{"formula": "CsAs4O6I(0001) slab", "sg": "P6/mmm, hexagonal", "xc": "band alignment in G0W0 (on r2SCAN's bands)", "ionisation potential of the most stable crystal face from one-shot GW [eV]": 7.43, "E_vac − E_CBM (G_0W_0) [eV]": 2.95}
{"formula": "ZrTiAs", "sg": "I4/mmm, tetragonal", "xc": "DFT-r2SCAN", "volume [Å³/atom]": 18}
{"formula": "Al2O3: the α-Al2O3(0001) surface with 2 Cl and 2 H added, and 1 O removed, structure a6dda3", "xc": "PBEsol", "energy relative to the starting structure [eV]": -0.92}
{"formula": "RhPb2", "sg": "I4/mcm, tetragonal", "xc": "r2SCAN+rVV10", "theoretical density [g/cm^3]": 13.15, "energy relative to competing phases [meV/atom]": -3, "atomisation energy per atom [eV atom⁻¹]": 4.13, "total DOS at the Fermi energy [per eV per atom]": 0.48}
{"formula": "PbPtS2", "sg": "P4bm", "xc": "DFT-r2SCAN", "formation enthalpy [eV atom⁻¹]": -0.5}
{"formula": "PrRh6Ge4", "sg": "P-6m2, hexagonal", "case": "H_i center", "xc": "DFT-r2SCAN", "remark": "4f moments left out", "Eb of one added H atom [eV]": -0.38, "relaxation volume of one H interstitial [Å³]": 2.8, "change in total magnetic moment of the cell on adding one H atom [Bohr magnetons]": 0.00}
{"formula": "MgCu2-type ThRu2", "xc": "DFT-PBE", "calculated energy band gap [eV]": 0.0, "observed": "band gap 0 eV (a metal, no gap)"}
{"formula": "CsLa3Sb2Te2", "sg": "P63/mmc", "xc": "r2SCAN+rVV10", "magnetic moment [μ_B/atom]": 0.0}
{"formula": "chalcopyrite NaPN2", "xc": "DFT-r2SCAN", "theoretical density [g/cm^3]": 3.17, "energy relative to competing phases [meV/atom]": -211, "atomisation energy per atom [eV atom⁻¹]": 4.31}
{"formula": "potassium tin tribromide (KSnBr3)", "sg": "R-3, rhombohedral", "xc": "a fit to the RPA's screening (on r2SCAN's bands)", "inverse screening length [Å⁻¹]": 1.11}
{"formula": "Tl2Hg3Cl12", "sg": "P2/m", "xc": "HSE06+D3", "formation enthalpy [eV atom⁻¹]": -0.8}
{"formula": "Eu2Ni3Sb4", "sg": "P-4m2, tetragonal", "xc": "DFT-r2SCAN", "magnetic moment [μ_B/atom]": 0.0}
{"formula": "MoPt2-type VPt2(001) slab", "xc": "DFT-PBE", "vacuum work function [eV]": 5.2}
{"formula": "BeZnPoTe", "sg": "Pmn21", "xc": "DFT-HSE06", "calculated energy band gap [eV]": 1.9}
{"formula": "Ba2Ru2HgAs2", "sg": "I4/mmm, tetragonal", "xc": "r2SCAN+rVV10", "volume [Å³/atom]": 25}
{"formula": "Ag2SiSe3", "sg": "P-1, triclinic", "xc": "DFT-HSE06", "calculated energy band gap [eV]": 2.0}
{"formula": "PtTeS", "sg": "P3m1, trigonal", "xc": "r2SCAN+D4", "magnetic moment [μ_B/atom]": 0.0}
{"formula": "Cs2ZnO2", "sg": "Ibam, orthorhombic", "xc": "DFT-r2SCAN", "static εr": 14}
{"formula": "Pt15Ag4Ge5(001) slab", "sg": "P-1, triclinic", "xc": "RPBE", "DFT (RPBE) adsorption energy for O* [eV]": 1.74, "E_ads of OOH (RPBE) [eV]": 3.93, "ΔE_O* − ΔE_OOH* from RPBE [eV]": -2.19}
{"formula": "threefold vacancy beside Ta and Y in HfO2 at Δμ(O) = −2 eV", "xc": "r2SCAN (Freysoldt)", "trap depth of the first electron [eV]": 1.85, "optical trap depth of the first electron [eV]": 3.11, "correlation energy U of the defect center [eV]": 0.325, "binding energy (BE) [eV]": 0.559}
{"formula": "SnGeS4", "sg": "C2/m, monoclinic", "xc": "r2SCAN+rVV10", "theoretical density [g/cm^3]": 3.83, "energy relative to competing phases [meV/atom]": 49, "atomisation energy per atom [eV atom⁻¹]": 3.72}
{"formula": "KPtSb", "sg": "P6_3/mmc, hexagonal", "xc": "r2SCAN+rVV10", "magnetic moment [μ_B/atom]": 0.0}
{"formula": "AgZn2GaSe4", "sg": "I-42m, tetragonal", "xc": "r2SCAN+rVV10", "calculated energy band gap [eV]": 1.3}
{"formula": "defect chalcopyrite cadmium gallium sulfide", "sg": "I-4, tetragonal", "xc": "r2SCAN+rVV10", "formation enthalpy [eV atom⁻¹]": -0.8}